Computed values

When I4/m Nb5Se4(110) on P4/mbm V3B2(110) is calculated with r²SCAN+rVV10, the separation work is 2.75 J/m^2, the shortest distance across the interface is 2.45 angstrom and the contact potential difference (CPD) is -1.25 eV.
When Fm-3m LuN(100) on R-3c MgCO3(10-14) is calculated with r²SCAN+rVV10, the separation work is 0.53 J/m^2, the shortest distance across the interface is 2.30 angstrom and the interface dipole barrier is 0.12 eV.
We ran r²SCAN+rVV10 with HSE06 band edges on the Zn(0001)/YF₃(010) interface (remark: this method failed a lab check: a barrier's change between two metals on one substrate) and found that its electron Schottky barrier is 3.38 eV and its hole Schottky barrier is 6.93 eV.
When a crystalline Ru₃Pt gate on a-Al₂O₃, interfacial oxygen 4.5 nm⁻² is calculated with r2SCAN (remark: a learned potential made the glass), the metal work function after separation from the dielectric is 6.020 eV and the work of separation with slabs frozen at the interface geometry is 1.958 J/m^2.
When the a-Ge₂In₂O₇/GaN heterojunction is calculated with r²SCAN with hybrid band edges (remark: a learned potential made the glass), the valence-edge offset (barrier for holes from the semiconductor into the insulator) is 1.379 eV.
We ran r²SCAN+rVV10 with HSE06 band edges on the MgSc₂S₄(110)/PbSe(110) heterojunction and found that its valence-band offset (film minus the substrate) is -1.81 eV.
When the hexagonal C(0001)/ZrSi(111) interface is calculated with r²SCAN+rVV10, the separation work is 0.38 J/m^2, the shortest distance across the interface is 3.37 angstrom and the contact potential difference (CPD) is 0.01 eV.
When the YIn₃/diamond(111) interface is calculated with r2SCAN, the interfacial energy is 2.92 J/m^2.
When the Ru₂Si/InAs(110) interface is calculated with r²SCAN with HSE06 band edges (remark: this method failed a lab check: a barrier's change between two contacts on one III–V crystal; this method failed a lab check: a barrier's change between two nitrides or other such compounds on Si or Ge), the electron Schottky barrier is -0.64 eV and the hole Schottky barrier is 0.89 eV.
We ran r²SCAN+rVV10 with HSE06 band edges on the Nb₃Si₂(100)/InI(010) interface (remark: this method failed a lab check: a barrier's change between two metals on one substrate) and found that its electron Schottky barrier is 0.02 eV and its hole Schottky barrier is 1.40 eV.
When the Ti₂O(10-10)/Ta₃N₅(110) interface is calculated with r²SCAN+rVV10 with HSE06 band edges (remark: this method failed a lab check: a barrier's change between two metals on one substrate), the electron Schottky barrier is 0.39 eV and the hole Schottky barrier is 1.84 eV.
When the CuSe₂(101)/TbTe(100) interface is calculated with r²SCAN+rVV10, the separation work is 2.04 J/m^2, the shortest distance across the interface is 2.76 angstrom and the contact potential difference (CPD) is 1.85 eV.
When F-43m BAs(111)B on R-3m NaErS2(0001) is calculated with r²SCAN+rVV10, the separation work is 0.36 J/m^2 and the shortest distance across the interface is 2.83 angstrom.
We ran r2SCAN on the ScIr₂/Ge(110) interface and found that its interfacial energy is 0.22 J/m^2.
We ran r²SCAN+rVV10 on the Pb(001)–HfO₂(101) (tetragonal zirconia structure) interface (remark: this method failed a lab check: a work of adhesion's change between two substrates) and found that its ideal work of separation (W_sep) is 0.42 J/m^2, its adhesion energy W_ad (capped at twice the metal's surface energy) is 0.42 J/m^2 and its Young's contact angle is 96 deg.
When the AlP(110)/CuGaSe₂(110) heterojunction is calculated with r²SCAN+rVV10 (remark: this method missed its lab check), the conduction-band offset (film minus the substrate) is 0.32 eV.
We ran r2SCAN on PdSn on ZnO(000-1) and found that its interfacial energy is 1.44 J/m^2.
We ran r2SCAN on phosphorus substituted for nitrogen at the interface of In₀.₂₅Ga₀.₇₅N grown on GaN(0001) (incorporated dose: 2.85x10^14 at/cm2) and found that its E(N site, bulk GaN) − E(main interface site) is 0.39 eV, its energy at the N site in the sixth atomic layer of GaN relative to the main interface site is 0.39 eV, its impurity energy on the N sublattice in the fourth atomic plane of GaN, referenced to the principal interfacial site is 0.37 eV, its ΔE (substituting for N in GaN atomic layer 2, relative to the main interface site) is 0.29 eV, its E(N site, 1st atomic layer of In₀.₂₅Ga₀.₇₅N) − E(main interface site) is 0.00 eV and its E(N site, bulk In₀.₂₅Ga₀.₇₅N) − E(main interface site) is 0.16 eV.
We ran r²SCAN with HSE06 band edges on Y3Ge5 on Ga2AsSb(001) (remark: this method failed a lab check: a barrier's change between two contacts on one III–V crystal; this method failed a lab check: a barrier's change between two nitrides or other such compounds on Si or Ge) and found that its electron Schottky barrier is -0.06 eV and its hole Schottky barrier is 0.47 eV.
We ran r²SCAN+rVV10 with HSE06 band edges on the Mg₂Si(111)/InGaZnO₄(11-20) heterojunction and found that its valence-band offset (film minus the substrate) is 2.88 eV and its conduction-band offset (film minus the substrate) is 0.43 eV.
We ran r2SCAN on amorphous SiO₂/largely crystalline HfO₂ with a mixed oxide layer of 75% P and 25% Pa (remark: a learned potential made the glass) and found that its V_th shift is -0.594 V, its thickness increment Δt is 3.805 angstrom and its energy per cation with respect to the bulk crystalline oxide is -0.605 eV.
When P63/mmc Ta2GaC(0001) on R-3m PtTe(0001) is calculated with r²SCAN+rVV10, the separation work is 2.36 J/m^2, the shortest distance across the interface is 2.70 angstrom and the contact potential difference (CPD) is 0.42 eV.
When the a-Hf₀.₇Si₀.₃O₂/Ge heterojunction is calculated with dielectric-dependent PBE0 (remark: a learned potential made the glass; this method failed its lab check), the calculated E_g,ins is 6.901 eV.
We ran r²SCAN+rVV10 on the cubic GaN(110)/La₂Hf₂O₇(110) interface and found that its separation work is 1.03 J/m^2, its shortest distance across the interface is 1.88 angstrom and its interface dipole barrier is 0.81 eV.